DFT results

When an O atom (bonded to 2 In, 1 Ga and 1 Zn; 2.87 Å from the defect) (the higher in coupling of 2 such) at an O vacancy holding one H (charge +1; as H on metal; the missing O was bonded to 2 In and 1 Ga; nearest metals Ga at 1.9 Å, In at 2.0 Å, In at 2.4 Å, Ga at 3.3 Å and Zn at 3.4 Å) in a-InGaZnO4 cooled at a rate of 3 × 10¹² K/s is calculated with HSE06 on r²SCAN geometries (remark: such values missed their lab check; a learned potential made the glass; the sign means little, as η is near 1), the electric quadrupole coupling constant C_Q of the O-17 nucleus is 2.50 MHz.